First-principles data

According to rev-vdW-DF2, orthorhombic MgHg2S3 in Cmc21 has a calculated band gap of 0.7 eV.

According to r2SCAN, tetragonal Ba2CuNi3P8 in P-4m2 has a calculated band gap of 0.0 eV.

At the HSE06 level, the (110) surface of Cr3CN in Cmcm (5.3 Å film) shows a calculated band gap of 0.0 eV.

According to vdW-DF-C09, the (110) surface of LaY2Cu in P4/mmm (9.9 Å film) has a calculated band gap of 0.0 eV.

At the HSE06 level, the (100) surface of orthorhombic YWN3 in Ama2 (7.5 Å slab) shows a calculated band gap of 3.1 eV.

According to SG4, the (100) surface of tetragonal V8W in I4/mmm (8.9 Å slab) has a calculated band gap of 0.0 eV.

According to HISS, the (100) surface of Ba2InTe4 in P21/m (7.8 Å film) has a calculated band gap of 0.0 eV.

At the HSE03 level, the (100) surface of monoclinic V7W2Mo2 in C2/m (10.8 Å slab) shows a calculated band gap of 0.0 eV.

At the r2SCAN+D3(BJ) level, monoclinic CdClI in P21/m shows a calculated band gap of 3.0 eV.

According to HSE06, a film, in (100) orientation, of Rb2PBr5 (~12 Å thick, indexed on the ordered crystal's axes) has a calculated band gap of 3.0 eV.

According to HISS, cubic ZnPb3Se4 in Pm-3m has a calculated band gap of 0.0 eV.

At the HSE06 level, the (010) surface of In3Al2As4Sb in Imm2 (4.3 Å film) shows a calculated band gap of 1.7 eV.